low-density amorphous InGaZnO$_{4}$ (4.75 g/cm³), Zn atom (bonded to 4 O; 2.68 Å from the defect) at interstitial H (charge -1; as a hydroxyl; nearest metals Ga at 2.4 Å, In at 2.5 Å, Zn at 2.7 Å, In at 2.9 Å and In at 3.0 Å) by DFT-r2SCAN (remark: such values missed their lab check; a learned potential made the glass; metals trap two of the electrons, and in HSE06 such forms are almost never as stable as charge +1; the sign means little, as η is near 1) => quadrupole coupling C_Q of ⁶⁷Zn 28.5 MHz, field-gradient asymmetry η 0.92